Computed values

rhombohedral AgLaO2 (R-3m)
functional: SevenNet-0 (machine-learned potential)
bulk modulus B_0: 86 GPa

monoclinic Y5HfP6 (C2/m)
functional: DFT (PBEsol)
bulk modulus B_0: 101 GPa

hexagonal MgSc2B6 (P6/mmm)
functional: PET-OMat-S (machine-learned potential)
bulk modulus B_0: 172 GPa

BaMn2Al9 (P6/mmm)
functional: SevenNet-0 (machine-learned potential)
bulk modulus B_0: 77 GPa

monoclinic Sn3Ge5Si4 (Pm)
functional: DFT-LDA
bulk modulus B_0: 70 GPa

monoclinic Y4SiPTe2 (P2/m)
functional: PET-OMat-S (machine-learned potential)
bulk modulus B_0: 65 GPa

rhombohedral Y2PtTe (R-3m)
functional: PET-MAD-S 1.6 (machine-learned potential)
bulk modulus B_0: 64 GPa

tetragonal Co6HfZr2Si6 (I4/mmm)
functional: DFT (PBEsol)
bulk modulus B_0: 202 GPa

orthorhombic ordered CsMg0.5Cd0.5Sb0.25As0.75 (Fmm2)
functional: r2SCAN meta-GGA
bulk modulus B_0: 21 GPa

ScRuCo2C (P4/mmm)
functional: DFT (PBEsol)
bulk modulus B_0: 239 GPa

monoclinic Ag4Zn (C2/m)
functional: MACE-MPA-0 (machine-learned potential)
bulk modulus B_0: 79 GPa

CrMn2C (Cmcm)
functional: r2SCAN meta-GGA
bulk modulus B_0: 325 GPa

orthorhombic K2TlPO4 (Imm2)
functional: DFT (PBEsol)
bulk modulus B_0: 34 GPa

rhombohedral FeCoPtNi (R3m)
functional: EAM (force field)
remark: doubtful: the cell is unstable against strain in DFT
bulk modulus B_0: 174 GPa

Eu2Co3RuSi4 (C222)
functional: DFT (PBEsol)
bulk modulus B_0: 128 GPa

tetragonal Mg2Y2AgAu3 (I4mm)
functional: MACE-MPA-0 (machine-learned potential)
bulk modulus B_0: 61 GPa